First-principles data

When LiAgSr2Br6 [R3] is calculated with HSE06 hybrid DFT, the calculated band gap is 4.48 eV.
We ran HSE06 hybrid DFT on CeHoZn2As2O2 [P4mm, tetragonal] (remark: 4f levels left out) and found that its calculated band gap is 1.58 eV.